Relaxed structures from a DFT study of these cases:
- a regular Si-Si bond with added 2 H near the interface of SiO2 on Si0.75Ge0.25(001) strained to Si
- a regular Si-Si bond near the interface of SiO2 on Si0.75Ge0.25(001) strained to Si

They can include metastable forms and reference structures, such as a clean host or a free molecule. Learned potentials proposed many of the starting structures, and made any amorphous part.

A periodic cell (Ge20H8O69Si113, charge +4), relaxed in r2SCAN:
210
Lattice="10.8886 0 0 0 10.8886 0 0.5327 0.1803 30.2467" pbc="T T T"
O 2.799 8.202 0.159
O 8.328 2.708 0.261
Si 4.388 4.115 0.6
Si 1.636 7.105 0.551
Si 3.928 9.323 0.596
Si 1.263 1.265 0.661
Si 7.241 1.566 0.727
Si 7.43 7.364 0.726
Si 9.113 9.102 0.703
Si 9.45 3.786 0.801
Si 2.806 5.423 1.849
Si 5.574 8.201 1.935
Si 2.815 0.047 1.959
Si 5.665 2.77 2.049
Si 8.31 5.527 1.962
Si 0.072 8.214 1.958
Si 8.287 10.847 2.096
Si 0.067 2.616 2.158
Si 4.193 6.784 3.238
Si 4.205 1.404 3.308
Si 1.499 4.079 3.306
Si 1.463 9.558 3.311
Si 6.989 4.151 3.37
Si 9.69 6.812 3.361
Si 6.846 9.549 3.394
Si 9.613 1.296 3.48
Si 2.871 2.764 4.723
Si 2.863 8.179 4.67
Si 8.292 8.191 4.726
Ge 5.504 0.03 4.79
Si 8.304 2.764 4.789
Ge 0.137 5.42 4.763
Ge 5.531 5.461 4.751
Ge 0.119 10.827 4.841
Ge 1.513 1.396 6.146
Ge 1.53 6.835 6.128
Ge 6.941 6.842 6.149
Si 4.155 9.509 6.136
Ge 6.929 1.407 6.168
Si 4.193 4.085 6.151
Si 9.662 4.069 6.172
Si 9.61 9.486 6.188
Si 8.307 5.435 7.542
Si 5.539 8.203 7.547
Si 11.012 2.733 7.574
Si 5.553 2.761 7.567
Si 2.871 5.456 7.561
Si 11.01 8.161 7.552
Si 2.846 10.878 7.551
Si 8.291 10.895 7.567
Si 4.191 1.381 8.884
Si 9.637 1.38 8.929
Si 1.518 4.074 8.902
Si 6.953 4.088 8.909
Si 4.204 6.843 8.925
Si 9.655 6.799 8.893
Si 1.485 9.519 8.902
Si 6.918 9.539 8.906
Si 8.297 8.168 10.242
Si 2.889 2.746 10.289
Si 8.301 2.757 10.322
Ge 5.579 5.448 10.31
Ge 11.013 5.414 10.298
Si 2.855 8.211 10.315
Ge 5.528 10.907 10.306
Ge 11 10.868 10.315
Ge 1.543 1.379 11.687
Ge 6.893 1.425 11.724
Si 4.224 4.079 11.706
Si 9.663 4.075 11.728
Ge 1.52 6.802 11.705
Ge 6.984 6.834 11.716
Si 9.6 9.48 11.658
Si 4.174 9.564 11.733
Si 10.942 8.121 13.036
Si 8.231 10.83 13.002
Si 11.045 2.713 13.064
Si 2.918 5.43 13.1
Si 8.351 5.454 13.129
Si 5.568 8.211 13.051
Si 5.542 2.806 13.184
Si 2.864 10.934 13.166
Si 9.632 1.278 14.262
Si 1.423 9.459 14.332
Si 1.543 4.068 14.429
Si 4.285 6.836 14.44
Si 6.895 9.532 14.441
Si 7.01 4.126 14.522
Si 9.653 6.832 14.54
Si 4.194 1.459 14.59
Si 10.935 10.79 15.636
Si 8.417 2.653 15.702
Si 2.833 8.193 15.693
Si 8.304 8.277 15.847
Ge 11.066 5.385 15.857
Ge 5.874 5.739 15.943
Ge 5.586 10.928 15.891
Si 2.966 2.979 15.998
O 1.107 0.984 16.291
Si 7.306 1.169 17.106
Si 10.063 3.612 17.065
Si 4.231 4.602 17.068
Si 1.712 6.701 17.09
Si 3.949 9.666 17.089
Si 9.446 9.815 17.163
Si 0.806 2.011 17.516
O 2.309 2.685 17.538
Ge 6.971 7.261 17.561
O 8.366 10.951 17.692
O 3.101 5.749 17.836
H 3.002 10.58 17.784
O 6.712 2.089 18.334
H 9.602 3.994 18.41
O 1.111 7.292 18.465
O 9.985 9.012 18.486
O 4.82 3.968 18.622
H 3.501 6.281 18.575
Si 5.298 8.606 18.605
O 11.211 1.122 18.77
O 7.471 4.558 19.099
Si 6.403 3.38 19.202
O 9.614 6.439 19.183
Si 10.627 7.72 19.234
H 4.114 3.675 19.264
Si 8.034 6.09 19.423
O 5.901 9.854 19.477
O 4.588 7.529 19.669
Si 10.968 1.198 20.377
O 9.38 1.191 20.75
O 5.977 2.999 20.669
O 11.046 8.134 20.724
O 0.796 2.573 20.806
O 3.407 3.068 20.975
O 7.814 6.306 21.012
Si 5.652 10.382 21.001
O 0.745 10.755 21.017
O 4.644 0.757 21.1
Si 4.512 7.634 21.329
Si 4.755 2.314 21.51
O 1.645 4.934 21.595
O 7.067 10.885 21.55
Si 1.917 3.329 21.681
O 2.994 7.255 21.701
Si 10.959 9.438 21.694
O 4.957 9.13 21.764
Si 8.617 0.271 21.872
O 9.38 9.735 21.918
O 5.495 6.569 22.013
Si 6.988 6.089 22.411
Si 2.313 6.058 22.564
O 6.972 4.531 22.861
O 5.132 2.585 23.041
O 1.874 2.671 23.142
O 0.809 9.143 23.084
O 8.711 1.019 23.284
O 3.487 5.272 23.344
O 1.288 6.641 23.647
O 7.555 6.982 23.625
H 2.198 3.123 23.93
Si 6.182 3.526 23.875
Si 0.601 7.996 24.21
O 9.932 7.691 24.372
Si 8.057 1.213 24.745
O 7.16 2.561 24.706
O 5.343 4.424 24.919
Si 3.9 5.141 24.897
Si 8.511 7.214 24.923
O 7.156 10.796 25.118
O 2.737 4.183 25.505
O 3.981 6.595 25.574
O 1.225 8.467 25.606
O 8.668 5.808 25.729
O 9.278 1.429 25.777
O 7.943 8.375 25.903
O 5.414 8.833 25.939
H 2.677 10.527 25.929
Si 6.858 9.559 26.133
O 0.72 2.697 26.356
Si 2.062 9.399 26.636
Si 4.504 7.688 26.654
Si 1.999 3.571 26.808
Si 10.126 2.251 26.871
O 9.329 3.624 27.222
Si 8.928 5.199 27.207
O 3.219 8.443 27.29
O 3.07 2.63 27.57
O 6.908 10.203 27.631
O 5.237 4.178 27.652
O 1.595 4.807 27.764
O 5.36 6.861 27.769
O 1.068 9.98 27.782
O 10.138 6.053 27.909
O 5.343 1.472 27.966
O 10.338 1.229 28.125
O 7.567 5.374 28.057
Si 4.524 2.837 28.233
Si 5.984 5.469 28.311
Si 6.135 0.254 28.687
Si 0.553 5.555 28.734
Si 10.99 10.785 28.784
O 9.869 9.761 29.388
O 1.362 6.752 29.478
H 7.672 7.308 29.543
O 5.093 10.214 29.524
O 7.204 0.949 29.686
O 4.376 3.127 29.834
O 10.911 4.487 29.828
H 2.308 2.368 29.896
O 5.741 5.382 29.931
O 0.903 0.317 30.134

A periodic cell (Ge20H8O69Si113, charge +4), relaxed in r2SCAN:
210
Lattice="10.8886 0 0 0 10.8886 0 0.5327 0.1803 30.2467" pbc="T T T"
O 2.806 8.202 0.159
O 8.335 2.706 0.258
Si 1.643 7.105 0.546
Si 4.393 4.111 0.588
Si 3.934 9.324 0.594
Si 1.268 1.264 0.654
Si 7.248 1.562 0.717
Si 7.436 7.362 0.721
Si 9.121 9.097 0.698
Si 9.456 3.785 0.799
Si 2.814 5.421 1.844
Si 5.582 8.202 1.931
Si 2.821 0.049 1.954
Si 5.672 2.768 2.041
Si 8.316 5.527 1.96
Si 0.08 8.213 1.957
Si 8.297 10.845 2.09
Si 0.077 2.618 2.154
Si 4.201 6.785 3.23
Si 4.214 1.404 3.302
Si 1.508 4.081 3.302
Si 1.471 9.559 3.306
Si 6.995 4.149 3.363
Si 9.698 6.811 3.357
Si 6.855 9.55 3.388
Si 9.622 1.298 3.473
Si 2.882 2.766 4.716
Ge 5.542 5.465 4.742
Si 2.874 8.182 4.664
Si 8.302 8.193 4.72
Ge 5.515 0.033 4.785
Si 8.315 2.767 4.783
Ge 0.148 5.423 4.759
Ge 0.129 10.831 4.835
Ge 1.524 1.399 6.139
Si 4.205 4.09 6.141
Ge 1.542 6.839 6.123
Ge 6.951 6.845 6.142
Si 4.167 9.512 6.13
Ge 6.94 1.411 6.163
Si 9.673 4.072 6.168
Si 9.621 9.49 6.18
Si 8.318 5.441 7.535
Si 0.134 8.167 7.543
Si 5.553 8.207 7.54
Si 2.859 10.882 7.544
Si 0.138 2.738 7.568
Si 5.565 2.771 7.556
Si 2.885 5.46 7.552
Si 8.306 10.9 7.558
Si 4.201 1.395 8.869
Si 9.653 1.383 8.921
Si 1.532 4.081 8.893
Si 6.967 4.094 8.904
Si 4.219 6.845 8.917
Si 9.666 6.808 8.885
Si 1.497 9.522 8.895
Si 6.934 9.544 8.896
Si 8.314 8.177 10.239
Si 2.902 2.753 10.282
Si 8.319 2.762 10.311
Ge 11.028 5.425 10.283
Ge 5.595 5.457 10.305
Si 2.87 8.214 10.303
Ge 5.546 10.926 10.279
Ge 11.014 10.872 10.309
Ge 1.557 1.384 11.683
Ge 6.914 1.427 11.711
Si 4.239 4.084 11.699
Si 9.684 4.084 11.712
Ge 1.529 6.809 11.697
Ge 7.001 6.844 11.712
Si 9.616 9.49 11.66
Si 4.194 9.585 11.697
Si 10.962 8.134 13.038
Si 5.585 8.251 13.019
Si 8.244 10.839 13.006
Si 11.05 2.715 13.056
Si 2.936 5.441 13.089
Si 8.376 5.455 13.113
Si 2.886 10.932 13.146
Si 5.574 2.817 13.167
Si 9.628 1.3 14.272
Si 1.45 9.472 14.334
Si 1.545 4.073 14.419
Si 4.29 6.891 14.386
Si 6.911 9.539 14.447
Si 7.027 4.144 14.511
Si 9.671 6.834 14.529
Si 4.249 1.428 14.563
Si 10.952 10.807 15.617
Si 8.403 2.661 15.734
Si 2.853 8.204 15.702
Ge 5.864 5.801 15.836
Si 8.312 8.26 15.843
Si 3.062 3.008 15.898
Ge 11.1 5.405 15.852
Ge 5.624 10.933 15.925
O 1.097 1.039 16.296
Si 4.343 4.595 17.036
Si 10.05 3.669 17.069
Si 1.763 6.685 17.102
Si 3.979 9.661 17.104
Si 9.478 9.792 17.143
Si 7.333 1.169 17.184
Si 0.694 1.994 17.534
Ge 6.977 7.223 17.549
O 2.322 2.592 17.6
O 8.413 10.929 17.683
O 3.125 5.7 17.799
H 3.022 10.576 17.787
H 2.801 2.812 18.419
O 4.975 3.924 18.369
H 9.634 4.031 18.43
O 10.042 8.981 18.446
O 6.811 2.021 18.466
O 1.134 7.231 18.483
H 3.489 6.152 18.603
Si 5.323 8.578 18.616
O 11.159 1.11 18.792
Si 6.332 3.402 19.148
O 7.513 4.511 19.124
O 9.607 6.428 19.188
Si 10.642 7.688 19.23
Si 8.029 6.043 19.425
O 5.947 9.817 19.485
O 4.607 7.507 19.672
Si 10.885 1.19 20.408
O 5.839 3.112 20.627
O 9.298 1.141 20.743
O 11.052 8.127 20.715
O 0.67 2.587 20.824
O 4.649 0.782 20.997
O 7.779 6.319 21.001
Si 5.621 10.383 20.987
O 0.696 10.759 21.031
O 3.242 2.958 21.093
Si 4.485 7.635 21.328
Si 4.689 2.335 21.464
O 1.568 4.928 21.612
O 7.015 10.839 21.624
O 2.968 7.222 21.671
O 4.862 9.157 21.734
Si 10.932 9.422 21.693
Si 1.783 3.314 21.751
Si 8.572 0.219 21.891
O 9.346 9.686 21.904
O 5.48 6.617 22.06
Si 6.968 6.09 22.408
Si 2.287 6.04 22.553
O 6.941 4.529 22.844
O 5.123 2.547 23
O 0.79 9.14 23.079
O 1.596 2.722 23.228
O 8.732 0.965 23.297
O 3.461 5.24 23.321
O 7.567 6.963 23.623
O 1.301 6.648 23.662
Si 6.158 3.495 23.834
H 1.994 3.143 23.999
Si 0.601 7.998 24.213
O 9.935 7.684 24.385
Si 8.054 1.2 24.741
O 7.155 2.544 24.663
O 5.315 4.374 24.896
Si 3.887 5.117 24.871
Si 8.513 7.199 24.922
O 7.152 10.787 25.128
O 2.713 4.185 25.502
O 3.993 6.573 25.548
O 1.223 8.489 25.603
O 8.672 5.795 25.732
O 9.265 1.434 25.783
O 7.938 8.358 25.904
O 5.411 8.821 25.928
H 2.704 10.526 25.944
Si 6.856 9.544 26.13
O 0.719 2.69 26.37
Si 4.504 7.667 26.632
Si 2.076 9.397 26.637
Si 2 3.566 26.812
Si 10.122 2.245 26.875
O 9.332 3.62 27.239
Si 8.935 5.195 27.209
O 3.219 8.416 27.277
O 3.082 2.626 27.56
O 5.257 4.166 27.644
O 6.906 10.18 27.633
O 1.607 4.798 27.778
O 5.362 6.848 27.752
O 1.091 9.979 27.792
O 10.148 6.05 27.907
O 5.353 1.464 27.959
O 10.335 1.216 28.125
O 7.577 5.377 28.066
Si 4.535 2.83 28.221
Si 5.992 5.463 28.302
Si 6.141 0.246 28.68
Si 0.56 5.555 28.733
Si 10.998 10.778 28.783
O 9.88 9.747 29.383
O 1.367 6.755 29.476
H 7.678 7.305 29.539
O 5.095 10.218 29.525
O 7.214 0.941 29.679
O 4.383 3.121 29.825
O 10.918 4.492 29.833
H 2.312 2.361 29.883
O 5.741 5.382 29.923
O 0.898 0.317 30.141

A periodic cell (Ge20H8O69Si113, charge +4), relaxed in r2SCAN:
210
Lattice="10.8886 0 0 0 10.8886 0 0.5327 0.1803 30.2467" pbc="T T T"
O 2.814 8.201 0.163
O 8.344 2.704 0.256
Si 1.653 7.103 0.546
Si 4.398 4.11 0.583
Si 3.941 9.324 0.595
Si 1.274 1.259 0.651
Si 7.256 1.56 0.712
Si 7.441 7.359 0.713
Si 9.126 9.093 0.691
Si 9.464 3.783 0.796
Si 2.823 5.419 1.843
Si 5.59 8.199 1.927
Si 2.826 0.046 1.954
Si 5.677 2.764 2.035
Si 8.321 5.523 1.953
Si 0.085 8.211 1.953
Si 8.305 10.842 2.086
Si 0.086 2.616 2.151
Si 4.209 6.782 3.227
Si 4.221 1.4 3.297
Si 1.515 4.078 3.298
Si 1.477 9.555 3.302
Si 7.001 4.146 3.356
Si 9.703 6.807 3.35
Si 6.863 9.546 3.383
Si 9.631 1.294 3.467
Si 2.889 2.761 4.71
Ge 5.548 5.46 4.738
Si 2.879 8.177 4.659
Si 8.307 8.187 4.713
Ge 5.521 0.028 4.778
Si 8.321 2.762 4.776
Ge 0.152 5.418 4.751
Ge 0.136 10.825 4.832
Ge 1.534 1.393 6.134
Si 4.21 4.083 6.134
Ge 1.546 6.833 6.115
Ge 6.958 6.84 6.136
Si 4.174 9.507 6.123
Ge 6.946 1.405 6.154
Si 9.679 4.067 6.16
Si 9.625 9.483 6.173
Si 5.572 2.765 7.547
Si 8.325 5.436 7.527
Si 2.887 5.451 7.541
Si 0.138 8.16 7.533
Si 5.558 8.2 7.532
Si 2.869 10.877 7.538
Si 8.308 10.891 7.549
Si 0.143 2.731 7.557
Si 4.215 1.388 8.865
Si 9.658 1.375 8.907
Si 1.536 4.072 8.885
Si 6.972 4.087 8.893
Si 4.222 6.834 8.902
Si 9.671 6.802 8.878
Si 1.503 9.515 8.882
Si 6.938 9.536 8.891
Si 8.316 8.168 10.232
Si 2.908 2.744 10.271
Si 8.326 2.755 10.296
Ge 5.598 5.45 10.29
Ge 11.031 5.415 10.274
Si 2.873 8.202 10.284
Ge 5.559 10.921 10.281
Ge 11.017 10.863 10.292
Si 9.625 9.481 11.648
Ge 1.559 1.371 11.666
Ge 6.94 1.419 11.713
Si 4.245 4.075 11.685
Si 9.677 4.078 11.701
Ge 1.536 6.797 11.683
Ge 6.997 6.835 11.7
Si 4.197 9.566 11.678
Si 11.071 2.726 13.033
Si 10.953 8.108 13.019
Si 5.585 8.245 13.005
Si 8.279 10.832 13.015
Si 2.954 5.442 13.074
Si 8.359 5.439 13.103
Si 2.879 10.904 13.121
Si 5.584 2.812 13.152
Si 9.66 1.33 14.28
Si 1.46 9.426 14.32
Si 1.544 4.086 14.401
Si 4.298 6.892 14.381
Si 6.916 9.535 14.43
Si 4.253 1.394 14.517
Si 7.004 4.152 14.522
Si 9.657 6.812 14.51
Si 10.88 10.705 15.577
Si 8.373 2.643 15.726
Si 2.824 8.139 15.719
Si 3.147 3.047 15.793
Ge 11.116 5.446 15.836
Si 8.284 8.226 15.821
Ge 5.823 5.786 15.86
Ge 5.624 10.924 15.908
O 1.185 0.856 16.424
H 1.952 0.334 16.794
Si 10.043 3.681 16.985
Si 4.262 4.641 17.083
Si 4.004 9.605 17.065
Si 9.427 9.741 17.14
Si 7.318 1.154 17.194
Si 1.831 6.577 17.173
Ge 6.948 7.23 17.544
Si 0.699 2.059 17.571
O 2.33 2.539 17.623
O 3.015 5.545 17.664
H 3.019 10.572 17.696
O 8.395 10.902 17.675
O 4.967 3.878 18.331
H 2.751 2.909 18.421
H 9.7 3.964 18.395
O 10.047 8.959 18.422
O 6.821 2.007 18.477
O 1.125 7.195 18.488
Si 5.34 8.611 18.665
O 11.105 1.16 18.787
Si 6.321 3.407 19.121
O 7.517 4.506 19.065
O 9.589 6.417 19.178
Si 10.644 7.662 19.217
Si 8.008 6.037 19.405
O 5.934 9.906 19.474
O 4.727 7.567 19.758
Si 10.881 1.24 20.42
O 5.858 3.153 20.619
O 11.028 8.142 20.699
O 9.303 1.219 20.777
O 0.702 2.632 20.789
O 4.63 0.841 20.986
O 7.736 6.304 20.976
Si 5.617 10.453 20.988
O 0.681 10.786 20.997
O 3.256 3.033 21.093
Si 4.531 7.699 21.384
Si 4.695 2.393 21.455
O 1.569 4.992 21.607
O 7.01 10.934 21.614
Si 1.794 3.38 21.736
O 3.006 7.291 21.708
Si 10.91 9.447 21.66
O 4.893 9.234 21.773
Si 8.568 0.269 21.896
O 9.325 9.727 21.863
O 5.506 6.697 22.171
Si 6.989 6.115 22.423
Si 2.305 6.095 22.548
O 6.951 4.557 22.867
O 5.13 2.582 22.993
O 0.766 9.183 23.049
O 1.576 2.771 23.204
O 8.744 0.97 23.323
O 3.459 5.264 23.32
O 7.676 6.979 23.598
O 1.317 6.701 23.659
Si 6.161 3.518 23.842
H 1.969 3.183 23.983
Si 0.638 8.06 24.209
O 9.989 7.744 24.477
O 7.15 2.555 24.671
Si 8.046 1.21 24.756
O 5.31 4.391 24.904
Si 3.881 5.131 24.869
Si 8.556 7.219 24.936
O 7.143 10.796 25.134
O 2.707 4.19 25.492
O 3.979 6.578 25.565
O 1.321 8.591 25.553
O 8.698 5.808 25.737
O 9.25 1.44 25.809
O 7.93 8.359 25.908
O 5.407 8.823 25.927
H 2.794 10.601 26.046
Si 6.851 9.546 26.13
O 0.721 2.686 26.367
Si 4.506 7.67 26.64
Si 2.128 9.448 26.658
Si 2.001 3.567 26.801
Si 10.125 2.251 26.884
Si 8.948 5.205 27.215
O 9.349 3.631 27.251
O 3.235 8.428 27.304
O 3.088 2.632 27.55
O 5.268 4.167 27.645
O 6.904 10.177 27.635
O 1.607 4.796 27.772
O 5.371 6.85 27.755
O 1.099 9.989 27.796
O 10.154 6.062 27.923
O 5.356 1.466 27.959
O 10.345 1.226 28.138
O 7.586 5.383 28.065
Si 4.539 2.834 28.216
Si 6.001 5.465 28.3
Si 6.144 0.247 28.678
Si 0.57 5.554 28.734
Si 11.003 10.782 28.786
O 9.883 9.746 29.377
O 1.383 6.751 29.476
H 7.682 7.305 29.532
O 5.098 10.224 29.529
O 7.22 0.942 29.674
O 4.381 3.124 29.82
O 10.932 4.49 29.836
H 2.316 2.345 29.869
O 5.75 5.381 29.923
O 0.895 0.309 30.154

A periodic cell (Ge20H8O69Si113, charge +4), relaxed in r2SCAN:
210
Lattice="10.8886 0 0 0 10.8886 0 0.5327 0.1803 30.2467" pbc="T T T"
O 2.811 8.211 0.155
O 8.343 2.709 0.257
Si 4.396 4.128 0.588
Si 1.649 7.116 0.551
Si 3.94 9.334 0.586
Si 1.265 1.28 0.658
Si 7.253 1.569 0.718
Si 7.439 7.368 0.718
Si 9.124 9.101 0.695
Si 9.46 3.789 0.805
Si 2.816 5.43 1.845
Si 2.821 0.053 1.947
Si 5.584 8.209 1.926
Si 5.674 2.776 2.035
Si 8.316 5.531 1.957
Si 0.082 8.22 1.957
Si 8.3 10.849 2.088
Si 0.079 2.626 2.163
Si 4.204 6.792 3.229
Si 4.215 1.408 3.293
Si 1.511 4.089 3.303
Si 1.475 9.563 3.304
Si 6.997 4.152 3.361
Si 9.699 6.814 3.353
Si 6.857 9.554 3.384
Si 9.624 1.298 3.474
Si 2.883 2.766 4.71
Ge 5.541 5.466 4.738
Si 2.873 8.183 4.662
Si 8.3 8.192 4.714
Ge 5.512 0.035 4.778
Si 8.313 2.765 4.781
Ge 0.146 5.425 4.757
Ge 0.131 10.829 4.833
Ge 1.528 1.397 6.133
Si 4.204 4.087 6.134
Ge 1.541 6.838 6.12
Ge 6.952 6.843 6.137
Si 4.168 9.512 6.125
Ge 6.937 1.409 6.16
Si 9.672 4.07 6.163
Si 9.619 9.486 6.173
Si 8.316 5.437 7.53
Si 2.881 5.45 7.545
Si 5.55 8.202 7.534
Si 11.017 8.163 7.538
Si 2.86 10.881 7.54
Si 0.134 2.729 7.558
Si 5.56 2.769 7.553
Si 8.301 10.891 7.552
Si 4.203 1.39 8.87
Si 9.65 1.374 8.911
Si 1.529 4.066 8.885
Si 6.962 4.09 8.897
Si 4.216 6.834 8.905
Si 9.662 6.803 8.88
Si 1.493 9.52 8.884
Si 6.93 9.535 8.893
Si 8.305 8.166 10.237
Si 2.894 2.74 10.282
Si 8.312 2.748 10.297
Ge 11.021 5.409 10.269
Ge 5.591 5.451 10.301
Si 2.862 8.202 10.281
Ge 5.549 10.919 10.281
Ge 11.008 10.864 10.302
Ge 1.546 1.365 11.686
Ge 6.922 1.417 11.718
Si 4.235 4.072 11.688
Si 9.667 4.071 11.692
Ge 1.53 6.79 11.67
Ge 6.993 6.837 11.716
Si 9.614 9.477 11.654
Si 4.186 9.566 11.676
Si 11.057 2.737 13.04
Si 10.942 8.088 13.009
Si 5.569 8.252 13.015
Si 8.263 10.831 13.02
Si 2.936 5.44 13.067
Si 8.36 5.428 13.107
Si 2.878 10.891 13.136
Si 5.557 2.791 13.159
Si 9.646 1.325 14.284
Si 1.452 9.393 14.309
Si 1.556 4.078 14.391
Si 4.284 6.89 14.379
Si 4.201 1.421 14.541
Si 6.978 4.15 14.507
Si 9.663 6.793 14.519
Si 6.905 9.536 14.452
Si 10.851 10.659 15.544
Si 8.363 2.67 15.727
Si 2.805 8.107 15.736
Ge 11.136 5.431 15.84
Si 8.249 8.177 15.823
Si 3.024 2.98 15.887
Ge 5.79 5.763 15.851
Ge 5.563 10.921 15.925
O 1.112 0.72 16.468
H 1.891 0.22 16.825
Si 10.067 3.654 16.968
Si 4.262 4.54 17.03
Si 7.353 1.095 17.131
Si 3.977 9.572 17.093
Si 9.429 9.673 17.094
Si 1.882 6.507 17.214
O 2.324 2.572 17.394
Si 0.787 2.077 17.514
Ge 6.928 7.184 17.548
O 3.102 5.511 17.704
O 8.421 10.869 17.665
H 3.015 10.53 17.761
O 5.182 3.685 18.11
H 9.699 3.95 18.37
O 10.101 8.93 18.375
O 1.165 7.134 18.526
O 7.113 1.939 18.71
Si 5.336 8.582 18.669
O 11.17 1.283 18.809
Si 6.344 3.446 19.175
O 7.56 4.492 19.191
O 9.603 6.423 19.208
Si 10.681 7.65 19.211
H 7.801 1.634 19.367
Si 8.025 6.064 19.435
O 5.901 9.903 19.475
O 4.741 7.548 19.783
Si 10.822 1.298 20.4
O 9.182 1.195 20.63
O 5.72 3.168 20.592
O 11.039 8.18 20.683
O 0.515 2.68 20.945
O 4.569 0.837 20.975
O 7.725 6.365 20.994
Si 5.556 10.451 20.982
O 0.588 10.844 21.011
O 3.131 2.987 21.214
Si 4.516 7.692 21.4
Si 4.588 2.38 21.476
O 1.509 5.019 21.648
Si 10.864 9.473 21.646
O 6.952 10.978 21.581
O 2.99 7.289 21.707
Si 8.517 0.265 21.847
Si 1.675 3.403 21.825
O 4.861 9.236 21.786
O 9.263 9.723 21.809
O 5.492 6.709 22.208
Si 6.98 6.131 22.437
Si 2.282 6.111 22.567
O 6.937 4.555 22.827
O 5.124 2.567 22.982
O 0.704 9.22 23.044
O 8.743 0.996 23.249
O 1.447 2.859 23.317
O 3.436 5.268 23.326
O 7.67 6.972 23.621
O 1.326 6.753 23.683
Si 6.156 3.516 23.816
H 1.912 3.253 24.064
Si 0.622 8.104 24.216
O 9.982 7.755 24.495
O 7.158 2.554 24.63
Si 8.072 1.221 24.709
O 5.314 4.393 24.88
Si 3.888 5.144 24.868
Si 8.554 7.221 24.957
O 7.191 10.793 25.099
O 2.723 4.215 25.518
O 4.011 6.597 25.545
O 1.312 8.666 25.541
O 9.289 1.468 25.738
O 8.697 5.807 25.747
O 7.928 8.361 25.926
O 5.413 8.855 25.918
Si 6.864 9.566 26.12
H 2.814 10.639 26.079
O 0.73 2.709 26.378
Si 4.52 7.691 26.627
Si 2.137 9.479 26.666
Si 2.01 3.584 26.822
Si 10.129 2.256 26.861
O 9.334 3.622 27.242
Si 8.944 5.199 27.223
O 3.237 8.435 27.283
O 3.089 2.637 27.562
O 5.257 4.188 27.641
O 6.912 10.216 27.615
O 5.385 6.872 27.743
O 1.618 4.811 27.793
O 1.114 9.998 27.817
O 10.153 6.053 27.927
O 5.363 1.486 27.959
O 10.322 1.21 28.098
O 7.583 5.38 28.072
Si 4.542 2.85 28.221
Si 5.997 5.482 28.301
Si 6.146 0.263 28.676
Si 0.568 5.561 28.748
Si 10.995 10.792 28.784
O 9.883 9.751 29.379
O 1.369 6.767 29.485
H 7.683 7.313 29.535
O 5.102 10.226 29.514
O 7.22 0.949 29.679
O 4.387 3.139 29.824
O 10.932 4.494 29.846
H 2.318 2.372 29.887
O 5.737 5.403 29.92
O 0.869 0.352 30.149
